At the HISS level, Fe incorporated on the Sn sublattice (Fe_Sn) in rutile SnO2 (P42/mnm) (net spin 4 μB at charge 0 and 5 μB at charge -1) (remark: such barriers missed their lab check, and real ones can be far lower) shows a classical electron capture barrier at charge 0 from the configuration coordinate diagram of 0.54 eV, a ΔE_b for e⁻ capture (Marcus), initial charge state 0 of 0.98 eV and an activation barrier for capture of a hole at charge -1, Marcus model of 0.00 eV. At the r²SCAN level, Pt diffusion via vacancies in Ta2N (P-31m) (on Ta's site, paired with a vacancy of Ta) (remark: not checked against measurements; activation energies built on it missed their lab check) shows a migration energy along [001] of 3.69 eV, an E_m (3D), upper bound of 3.92 eV and a highest saddle-point energy for solute jumps, relative to the most stable solute–vacancy pair of 1.79 eV. At the r²SCAN level, dissolved Os in V2N (P-31m) (rich limits set by the pure elements or spontaneous vacancies, ignoring other compounds) (remark: not checked against measurements) shows an equilibrium E_a for interstitial diffusion from the ground-state site, V-rich of 5.20 eV and an equilibrium E_a for interstitial diffusion from the ground-state site, N-rich of 6.84 eV. At the PBEsol ΔSCF on r2SCAN+rVV10 geometries level, a surface O atom (bonded to 2 Ta, and to Ti of the adsorbate; 2.6 Å below the adsorbate-free surface's top heavy atom) beside the adsorbed product of the step O-H* + Ti(OiPr)4 → O-Ti(OiPr)3* + iPrOH on OH-terminated amorphous Ta2O5 (4.7 OH nm⁻²) (coverage 0.79 per nm²) (remark: its lab check passed, but had no case like this; one small patch, and a learned potential made the glass; the surface is metastable, as it has a lower form; the product may have lower forms) shows an O 1s BE (vs. E_vac of the adsorbate-free surface, one-point calibration to experiment) of 535.58 eV and an O 1s BE shift from the substrate signal of 0.24 eV. At the r²SCAN level, an H atom (of a hydroxyl; nearest O at 1.005 and 1.56 Å; its O has Zn at 1.91 Å (which has 5 O), In at 2.10 Å (5 O)) at interstitial H (charge -1; as a hydroxyl; nearest metals Zn at 2.3 Å, Zn at 2.6 Å, In at 2.7 Å, In at 2.7 Å and In at 3.0 Å) in amorphous In-Zn oxide (In:Zn = 5:1) (remark: such values missed their lab check, which had only other elements; a learned potential made the glass; it may ionize in a larger cell; metals trap two of the electrons, and in HSE06 such forms are almost never as stable as charge +1; includes a lasting rearrangement of the glass) shows a nuclear quadrupole coupling constant C_Q of ²H of 0.175 MHz and an EFG asymmetry parameter η of 0.12. At the optB88-vdW//rev-vdW-DF2 level, atomic hydrogen bound to Ru(10-15) in the presence of 1.8 preadsorbed Cp ligands per nm² (1.69 nm² cell) (remark: the same calculation in rev-vdW-DF2 missed its lab check on clean surfaces; the clean surface's cell may differ in width) shows a change in adsorption energy relative to the clean surface (positive = weaker binding) of 0.03 eV. At the HSE06 on r2SCAN geometries level, a Ga atom (bonded to 4 O; 3.92 Å from the defect) at an O vacancy (charge 0; the missing O was bonded to 1 In, 1 Ga and 2 Zn; nearest metals In at 1.5 Å, Zn at 1.8 Å, Ga at 2.0 Å, Zn at 2.5 Å and Ga at 3.6 Å) in amorphous InGaZnO_x (In/Ga/Zn molar ratio 1/3/2) (remark: such values missed their lab check; a learned potential made the glass) shows a quadrupole interaction constant C_Q of the ⁷¹Ga nucleus of 19.2 MHz. According to PBEsol on r2SCAN+rVV10 geometries, an MFM capacitor at V = 0 (film: Pca21 Hf0.5Zr0.5O2 (001), both electrodes: TiN (111) with Ti termination) (8 cation planes thick, ordered alloy, rock-salt TiN strained to fit the film, abrupt single-domain model, polarization counted from cubic fluorite, with Nb in place of the metal of the electrode's first plane at its top interface, polarized away from the top interface) (remark: not checked against measurements; the film became distorted at an interface; the reference film became distorted at an interface) has a change in the top-interface n-type Schottky barrier height relative to the unmodified interface of 0.06 eV. According to r²SCAN, a Zn atom (bonded to 4 O; to 5 O without the defect; 3.89 Å from the defect) at an O vacancy (charge +2; the missing O was bonded to 1 Ga and 3 Zn; nearest metals Ga at 2.1 Å, Zn at 2.3 Å, Zn at 2.4 Å, Zn at 2.5 Å and Zn at 3.2 Å) in amorphous Ga-Zn oxide (Ga:Zn = 1:2) (remark: not checked against measurements; a learned potential made the glass; without the cell's charged background, about 0.2 eV higher per unit of positive charge; with the core hole its sign may differ) has an initial-state Zn 1s core-level binding energy shift relative to the Zn average in the defect-free film of 0.11 eV and an initial-state Zn 1s core-level binding energy shift relative to the same atom in the defect-free structure of 0.59 eV. According to HISS, an O vacancy near the interface of a-HfO2 on ML WSe2 (5.2 Å into the amorphous HfO2 from interface 1, at a site bonded to 4 Hf, Fermi level at the VBM of monolayer WSe2, against O2 molecules) (remark: one site in one model; a nearby site is lower; a lower state of another sort isn't counted; a lower structure may be missing; not checked against measurements) has a defect formation energy E_f for q = +2 of 3.76 eV. At the G0W0@ωB97X-D3(BJ)//ωB97X-D3(BJ) level, gaseous GaCl2(OtBu) (name: (tert-butoxo)dichlorogallium) shows an IE of occupied level 1, numbered from the top with degenerate levels merged of 10.8 eV. According to r2SCAN on HSE06 geometries, the N–Y complex (N_O–Y_Zr) in ordered Hf0.5Zr0.5O2 (Pc) (polar orthorhombic phase, Hf and Zr in alternate (001) planes, charge +1, spin 1/2, on the O site with 2 Hf and 1 Zr at a mean 2.11 Å, about C1 symmetry, nucleus: Zr with 7 O at 1.99 to 2.26 Å, 2.99 Å from the atom with the most spin) has a ⁹¹Zr quadrupole coupling constant C_Q of -34.0 MHz and an integrated spin magnetization in the atom's Voronoi volume of 0.003 electrons. At the r2SCAN on r2SCAN+rVV10 geometries level, an N atom (in C2H8N, which has no bond to the surface; bonded to 2 H and 2 C; donating 2 H bonds to S) of reacted HNMe2 (turned into C2H8N (with H from the slab, with no bond to the surface)) on zinc-blende ZnS(110) with mixed molecular and dissociated H2S, one per top Zn, one third as SH and H (coverage 0.82 per nm²) (remark: the surface is metastable, as it has a lower form; other products may be lower) shows a N Bader charge (ground state) of -1.21 e, a q_Bader(N) with the core hole (hole charge included) of -1.24 e and a number of electrons gained by the adsorbate on core-hole formation from Bader analysis, which overestimates the charge transfer of 0.25. According to rev-vdW-DF2, Co(acac)3 adsorbed on Si-terminated CoSi2(111) precovered with 4.0 I per nm² (1.49 nm² cell, acac: acetylacetonate) has a d_max(C-C) within the adsorbate of 1.51 Å, a longest Co–O bond in the adsorbed species of 1.89 Å and a carbon–oxygen bond length in the adsorbate of 1.28 Å. According to PBEsol (partly with r2SCAN force constants) + T-matrix and Boltzmann transport, K incorporated on the Ga sublattice (K_Ga) in monoclinic Ga2O3 (octahedral Ga site, charge -2, no free-carrier scattering, 1e20 defects/cm³) (remark: the same calculation in r2SCAN missed its lab check on dopants that give free carriers; the defect's scattering is probably a little low) has an average phonon-defect relaxation rate 1/τ at 1.5 THz, force-constant change only of 8.3 ns⁻¹, an average phonon-defect relaxation rate 1/τ at 2 THz, force-constant change only of 82 ns⁻¹, an average phonon-defect relaxation rate 1/τ at 3 THz, force-constant change only of 110 ns⁻¹, an average phonon-defect relaxation rate 1/τ at 4 THz, force-constant change only of 110 ns⁻¹ and an average phonon-defect relaxation rate 1/τ at 6 THz, force-constant change only of 96 ns⁻¹. According to HSE, the Sc–vacancy complex (Sc_Zr–Va_O) in monoclinic ZrO2 (charge +2, spin 1/2, on the O site with 3 Zr at a mean 2.09 Å, about C1 symmetry, nucleus: Zr with 7 O at 2.03 to 2.27 Å, 2.22 Å from the atom with the most spin) (remark: the sign means little, as η is near 1) has a ⁹¹Zr quadrupole coupling constant C_Q of 22.6 MHz and an EFG asymmetry parameter η of 0.97. At the optB88-vdW//rev-vdW-DF2 level, Mo(N(CH3)2)4* → Mo(CH3NCH2)(N(CH3)2)3* + H* on Mo(321) with 6.6 CO nm⁻² preadsorbed (1.67 nm² cell) (remark: the same calculation in rev-vdW-DF2 missed its lab check on clean surfaces' barriers; the layer rearranges into a higher form than its reference, and a lower one may exist) shows an intrinsic activation energy of the surface step, from the adsorbed reactant of 0.66 eV. At the r²SCAN level, an O atom (bonded to 2 In and 1 Ga; to 2 In and 2 Ga without the defect; 3.40 Å from the defect) at interstitial H (charge -1; as a hydroxyl; nearest metals In at 2.8 Å, In at 2.9 Å, Ga at 2.9 Å, In at 3.0 Å and In at 3.1 Å) in amorphous indium-gallium oxide (2:1 In:Ga) (remark: not checked against measurements; a learned potential made the glass; metals trap two of the electrons, and in HSE06 such forms are almost never as stable as charge +1; includes a lasting rearrangement of the glass; without the cell's charged background, about 0.2 eV higher per unit of positive charge; with the core hole its sign may differ) shows an initial-state O 1s core-level binding energy shift relative to the O average in the defect-free film of -0.24 eV and an initial-state O 1s core-level binding energy shift relative to the same atom in the defect-free structure of -0.45 eV. According to r2SCAN+rVV10, Hf0.5Zr0.5O2 with the monoclinic P21/c structure, Eu acceptors on 12.5% of the cation sublattice, O-site vacancies (3.12%) providing charge compensation (stress-free, one quasi-random Hf14Zr14Eu4O62 cell) has a unit-cell angle β of 98.7 degrees and a volume per cation site of 35.54 Å^3. According to r2SCAN+rVV10, a bilayer of GaSe-type GaInS2 (S-Ga-In-S from the bottom) on SnS2 sliding from AbC AbbA to AbC BccB stacking (sites lettered from the bottom, anions in capitals, strained to a common lattice) (remark: not checked against measurements) has a unit-cell parameter of 3.682 Å, a SnS2 layer biaxial strain of 0.74 %, a biaxial strain of the GaSe-type GaInS2 (S-Ga-In-S from the bottom) layer of -0.74 %, a magnitude of the electrostatic potential step across a lone GaSe-type GaInS2 layer on this lattice of 0.437 V, a change in the vacuum-to-vacuum electric potential difference, top minus bottom of 8.7 mV and a switchable 2D sheet polarization (half the size of the change in dipole per area normal to the plane) of 0.039 pC/m. According to r2SCAN+rVV10 on r2SCAN geometries, an extra scandium atom in porous organosilicate glass (SiCOH) with a 2:3 methyl-to-Si ratio (Fermi level at mid-gap) (remark: not checked against measurements; the glass is a bond-switching model; a higher charge may be more stable) has an equilibrium charge state of 1 e. According to r2SCAN on r2SCAN+rVV10 geometries, an N atom (bonded to 2 C and Hf; one of 3 alike) of intact adsorbed Hf(NEt2)4 on amorphous SiO2 with 4.1 F per nm² (coverage 0.69 per nm²) (remark: one small patch, and a learned potential made the glass; the surface is metastable, as it has a lower form) has a N Bader charge (ground state) of -1.26 e, a q_Bader(N) with the core hole (hole charge included) of -1.19 e, a number of electrons gained by the adsorbate on core-hole formation from Bader analysis, which overestimates the charge transfer of 0.07 and a CLS_max − CLS_min for N 1s over like atoms (initial state) of 0.29 eV. According to r2SCAN+rVV10, antipolar orthorhombic (Pbca) Hf0.5Zr0.5O2 with Mg on 6.25% of the cation sites and Ta on 12.5% of the cation sites (stress-free, one quasi-random Hf13Zr13Ta4Mg2O64 cell) (remark: not checked against measurements) has a total energy relative to the ferroelectric orthorhombic phase (Pca21) of -11.4 meV per formula unit. According to B3LYP-D4/C-PCM, the third transition state in the aqueous cleavage of the Si-O bond of SiF3-OHf(OH)3 (a cluster model of a silicate of Hf) by H3PO4 (3 further explicit waters, etchant at 1 mol/L, associative path; at this point: Si-O breaks) has an internuclear distance of the scissile Si–O bond to the leaving group of 2.593 Å and a magnitude of the imaginary wavenumber of 39 1/cm. According to HSE, N incorporated on the O sublattice (N_O) in hexagonal La2O3 (P-3m1) (net spin 0 μB at charge +7 and 1 μB at charge +6, in a metastable form at charge +7) (remark: it has rearranged away from the named sites; one charge is never the lowest (negative U); an unsure charge correction; one charge would lose its carrier to a band) has a ΔQ (+7/+6) of 3.33 amu^½ Å and a largest atomic displacement between the +7 and +6 charge states of 0.19 Å. At the r²SCAN level, an O atom (bonded to 2 Ga and 1 Zn; 3.11 Å from the defect) at interstitial H (charge -1; as H on metal; nearest metals Zn at 1.6 Å, Zn at 1.7 Å, Zn at 2.5 Å, Zn at 3.0 Å and Ga at 3.0 Å) in amorphous gallium-zinc oxide (1:5 Ga:Zn) (remark: not checked against measurements; a learned potential made the glass; usually not the lowest form at this charge; includes a lasting rearrangement of the glass; without the cell's charged background, about 0.2 eV higher per unit of positive charge; with the core hole its sign may differ) shows an initial-state O 1s core-level binding energy shift relative to the O average in the defect-free film of -0.22 eV and an initial-state O 1s core-level binding energy shift relative to the same atom in the defect-free structure of -0.04 eV. At the HSE level, the Mg–H complex (Mg_Ti–H_i) in anatase TiO2 (charge 0, spin 1/2, about Cs symmetry, nucleus: Ti with 6 O at 1.84 to 2.06 Å, 2.06 Å from the atom with the most spin, the lower in isotropic coupling's size of 2 such) (remark: this charge is never the stable one) shows a ⁴⁷Ti principal hyperfine coupling constant (smallest in magnitude) of 2.98 MHz, an intermediate-magnitude principal value of the ⁴⁷Ti hyperfine tensor of 3.48 MHz, a ⁴⁷Ti hyperfine matrix eigenvalue with the largest absolute value of 3.60 MHz and a core contribution to A_iso(⁴⁷Ti) of -1.16 MHz. According to r2SCAN+rVV10, the ligand transfer F* + Sn(acac)2 → acac* + SnF(acac), which hands acac to a top Hf atom (originally bonded to 6 F) on amorphous HfOF2 model (1.39 nm² cell) (remark: one site of one small amorphous model) has a difference in zero-point energy between the transition state and the adsorbed state (TS minus adsorbed) of -0.01 eV, a change in zero-point energy from the separated reactants to the transition state of -0.01 eV, a zero-point correction to the adsorption energy before reaction of 0 eV and a zero-point vibrational energy correction to the overall reaction energy, separated reactants to separated products of 0.00 eV. At the RPBE on r2SCAN geometries level, La on Ti's site in TiC (Fm-3m) (rich limits set by the pure elements or spontaneous vacancies, ignoring other compounds) (remark: not checked against measurements) shows a solution energy of La under Ti-rich conditions, relative to bulk La of 5.57 eV and a solution energy of La under C-rich conditions, relative to bulk La of 5.07 eV. At the GGA-PBEsol level, Ti-doped monoclinic Hf0.75Zr0.25O2 (P21/c) with 3.12% of cation sites substituted (stress-free, one quasi-random Hf23Zr8TiO64 cell) (remark: not checked against measurements) shows a short lattice constant of the pseudocubic cell of 5.097 Å, a b_pc (a_pc ≤ b_pc ≤ c_pc) of 5.174 Å and a length of the longest pseudocubic cell edge of 5.275 Å. At the r2SCAN+rVV10//rev-vdW-DF2 level, the elementary step SiHF2* → SiHF* + F* at the Si/Ti-terminated (0001) surface of Ti5Si3 (remark: the same calculation in rev-vdW-DF2 missed its lab check; run without spin, with rev-vdW-DF2's change with spin added; the program warned about an electronic state; the barrier may be too low, as DFT didn't follow the whole path) shows an intrinsic activation energy of the surface step, from the adsorbed reactant of 0.51 eV. At the ωB97M-V//r2SCAN+rVV10 level, the ligand transfer F* + Ga(NMe2)3 → NMe2* + GaF(NMe2)2, which hands NMe2 to a top La atom (originally bonded to 9 F) on (0001) facet of LaF3 (1.33 nm² cell) (remark: not checked against measurements) shows an adsorption energy of the reactant in the initial state, negative when bound of -1.90 eV, a reaction energy from the separated reactants to the separated products of 1.17 eV, a reaction energy from the separated reactants to the adsorbed products, before desorption of -0.26 eV and an E_des(product) of 1.42 eV.